Calculated properties

DFT (r2SCAN) gives a Co₂Pt₂Ni₃(100) slab [C2/m] (4.0 Å film) a DOS within ~0.2 eV of EF of 0.785 states/eV per atom, a spin polarization near the Fermi level of -65.11 % and a highest spin moment of any atom of 2.192 Bohr magnetons. hybrid DFT (HSE06) gives a Pd₅Sn(101̄0) slab [R32] (6.9 Å film) (remark: doubtful) a DOS within ~0.2 eV of EF of 0.482 states/eV per atom. DFT (r2SCAN) predicts that Ca2LaRh [Cmcm] has a DOS within ~0.2 eV of EF of 0.623 states/eV per atom. hybrid DFT (HSE06) predicts that a V₃C(100) slab [Pmmn] (4.1 Å film) has a DOS within ~0.2 eV of EF of 0.777 states/eV per atom. DFT-PBEsol gives the (11-20) surface of PtAg2Cu4 [R3m] (4.1 Å film) a DOS within ~0.2 eV of EF of 0.556 states/eV per atom. DFT (LDA) gives Y₃Co₂Zn [P4/mmm] a DOS within ~0.2 eV of EF of 0.725 states/eV per atom, a spin polarization near the Fermi level of -1.73 % and a highest spin moment of any atom of 0.242 Bohr magnetons. hybrid DFT (HSE06) gives a CrPdAs(001) slab [Pnma] (15.1 Å film) a DOS within ~0.2 eV of EF of 0.295 states/eV per atom and a spin polarization near the Fermi level of 10.45 %. DFT (LDA) gives a MoCr₄(100) slab [I4/m] (9.7 Å film) a DOS within ~0.2 eV of EF of 0.945 states/eV per atom. DFT (r2SCAN) gives nickel germanide [P6/mmm] a DOS within ~0.2 eV of EF of 0.599 states/eV per atom. DFT-PBEsol predicts that TiNb₂Ga₄ [I4/mmm] has a DOS within ~0.2 eV of EF of 0.298 states/eV per atom, a GH of 83.23 GPa, a modulus of elasticity (Hill average) of 208.6 GPa, an elastic constant C11 of 226.4 GPa, an elastic constant C12 of 117.5 GPa and an elastic constant C13 of 85.30 GPa. DFT-PBEsol predicts that a CoCu₃Sn₆(001) slab [P2₁/c] (13.7 Å film) has a DOS within ~0.2 eV of EF of 0.446 states/eV per atom. DFT (r2SCAN) predicts that the (11-20) surface of HfZrSbAs [P-3m1] (7.7 Å film) has a DOS within ~0.2 eV of EF of 0.655 states/eV per atom.